With HSE, we obtain for Sn on Si's site next to interstitial F in alpha-quartz SiO2 (space group P3221) (charge 0, spin 1/2, about C1 symmetry, nucleus: O with 1 Si at 1.68 Å and 1 Sn at 2.07 Å, with the most spin) (remark: HSE06, which gave the structure, may spread the hole too far) an isotropic ¹⁷O HFCC of -48.9 MHz, a ¹⁷O anisotropic hfi parameter (A∥ − a)/2 of -115 MHz, a ¹⁷O nuclear quadrupole coupling e²Qq/h of -10.4 MHz, a ηQ of 0.72, an atomic spin population (Voronoi partitioning) of 0.713 electrons and a s-orbital spin population in the atom's PAW sphere of 0.011 electrons.